formula	symmetry	system	method	average κL at 300 K (BTE, r2SCAN) [W m-1 K-1]	smallest principal value of the lattice thermal conductivity tensor at 300 K calculated with the r²SCAN functional [W m-1 K-1]	maximum-to-minimum directional phonon thermal conductivity ratio at 300 K from the r²SCAN functional	r2SCAN average phonon linewidth-to-frequency ratio at 300 K [%]	wave-like tunneling fraction of the lattice thermal conductivity at 300 K from the Boltzmann transport equation with r2SCAN [%]
CaTiVCo2Sb3	P3m1	temperature: 300	Boltzmann equation in r2SCAN	7.34	4.26	2.1	0.7	1.36